Calculated properties

r2SCAN+U run on AcFeTeO6 [P-31c] finished: average spin moment per Fe atom including induced moments = 5 μB
r2SCAN meta-GGA run on Ru2Nb3Ta2 [C2/m] finished: N(EF) including spin-orbit coupling = 0.51 per eV per atom, cohesive energy including spin-orbit coupling = 6.90 eV per atom
r2SCAN+rVV10 run on Zn2PbCs2S4 [C2/m] finished: shortest Zn–S distance = 2.27 Å, shortest Pb–S distance = 2.94 Å, shortest Cs–S distance = 3.47 Å
r2SCAN meta-GGA run on BaCo2Al9 [P6/mmm] finished: 11 component of the elastic stiffness tensor in Voigt notation = 170 GPa, 12 component of the elastic stiffness tensor in Voigt notation = 50.9 GPa, 13 component of the elastic stiffness tensor in Voigt notation = 44.9 GPa, 33 component of the elastic stiffness tensor in Voigt notation = 183 GPa, 44 component of the elastic stiffness tensor in Voigt notation = 84.0 GPa
r2SCAN meta-GGA run on Y2CoPtAl4 [Amm2] finished: average volume per atom = 18 Å³/atom
r2SCAN meta-GGA run on RuSmGe [Pnma] finished: number of electrons in occupied 4p states per Ge atom = 2.7, barycentre of the filled part of the Ge 4p band referenced to the Fermi energy = -3.04 eV
r2SCAN+rVV10 run on NpSrBr6 [R-3] finished: μ_0M_s = 0.13 T
r2SCAN meta-GGA run on SrC2 [C2/m] finished: energy above the convex hull = 8 meV per atom, cohesive energy Ec = 5.81 eV per atom, mass per unit volume = 3.19 g/cm3; vs observed: SrC2 (I4/mmm): density = 3.19 g/cm³ (pycnometry)